First-principles data

FeB-type YPt [Pnma], +2.4% uniaxial strain along [001], other dimensions held / r²SCAN / mean nearest-neighbour (NN) spacing: 2.922 angstrom / shortest Pt–neighbor distance in the first coordination shell: 2.909 angstrom / distance from platinum to the furthest atom in its first coordination sphere: 3.092 angstrom